First-principles data

Within PET-OMAD-S+D3(BJ) (machine-learned potential), brookite TiO2 (Pbca) (uniaxially strained by +1.5% along [010]) is found to have a strain energy per atom of 1.161 meV atom⁻¹ and a longitudinal stress in uniaxial tension (+) or compression (−) of 2.455 GPa.
Within SevenNet-0 (machine-learned potential), Ag2InN2I (I-4m2) (+1.5% biaxial strain in the (001) plane) is found to have a strain energy per atom of 3.064 meV atom⁻¹ and a half-trace of the in-plane stress tensor (compression negative) of 1.763 GPa.
Within PBEsol, ordered In0.5Ga0.5Sb (P3m1) (ε_biax = +2% in the (0001) plane, all other strains zero) is found to have a strain energy per atom of 7.283 meV atom⁻¹ and a half-trace of the in-plane stress tensor (compression negative) of 2.058 GPa.
Within PET-OMat-S (machine-learned potential), PdMnSbBi (P3m1) (-1.5% biaxial strain parallel to (0001)) is found to have a strain energy per atom of 2.470 meV atom⁻¹ and a half-trace of the in-plane stress tensor (compression negative) of -1.158 GPa.
Within PET-MAD-S 1.6 (machine-learned potential), ZrTiO4 (I-4m2) (+1% biaxial strain in the (001) plane) is found to have a strain energy per atom of 2.107 meV atom⁻¹ and a half-trace of the in-plane stress tensor (compression negative) of 2.627 GPa.
MgSnGe2Sb4 (Cm) (-3% uniaxial strain along [010]) was studied in r²SCAN (remark: doubtful), where its strain energy per atom equals 8.368 meV atom⁻¹.
CdS (P63mc) (uniaxially strained by +0.75% along [0001]) was studied in Stillinger-Weber (force field), where its strain energy per atom equals 0.480 meV atom⁻¹ and its longitudinal stress in uniaxial tension (+) or compression (−) equals 0.831 GPa.
Within LDA, Nb2WMoS8 (Cm) (uniaxially strained by -1.5% along [001]) is found to have a strain energy per atom of 2.485 meV atom⁻¹ and a longitudinal stress in uniaxial tension (+) or compression (−) of -3.088 GPa.
LiBaAs (P-6m2) (ε_biax = +2.4% in the (0001) plane, all other strains zero) was studied in SevenNet-l3i5 (machine-learned potential), where its strain energy per atom equals 7.688 meV atom⁻¹ and its half-trace of the in-plane stress tensor (compression negative) equals 1.732 GPa.
HfSn2 (P6222) (+1.2% biaxial strain parallel to (0001)) was studied in PET-OMat-S (machine-learned potential), where its strain energy per atom equals 2.914 meV atom⁻¹ and its half-trace of the in-plane stress tensor (compression negative) equals 1.642 GPa.
Within PET-MAD-S 1.6 (machine-learned potential), rock-salt RbH (Fm-3m) (-0.75% biaxial strain parallel to (001)) is found to have a strain energy per atom of 0.298 meV atom⁻¹ and a half-trace of the in-plane stress tensor (compression negative) of -0.252 GPa.
Within LDA, 4H-SiC (P63mc) (+1.2% shear strain between [11-20] and [1-100]) is found to have a strain energy per atom of 0.895 meV atom⁻¹ and a shearing stress (τ) of 2.362 GPa.